Formula	Symmetry	Method	Remark	Alloy formation enthalpy from the Pcca parent compounds ScGaO3 and SbGaO3 [meV/atom]
monoclinic ScSb3Ga4O12	P2	DFT (r2SCAN)	doubtful: the cell and its end members may not have kept one structure	18.14